Calculated properties

Compound  Case  Method  Remark  C_Q(¹⁷O) [MHz]
low-density a-InGaZnO$_4$ model with ρ = 5.24 g·cm⁻³  O atom (bonded to 2 In and 1 Zn; 3.89 Å from the defect) at an O vacancy (charge +2; the missing O was bonded to 1 In, 1 Ga and 1 Zn; nearest metals In at 2.6 Å, Zn at 2.9 Å and Zn at 3.4 Å)  LAK on r2SCAN geometries  such values missed their lab check; a learned potential made the glass; includes a lasting rearrangement of the glass  4.01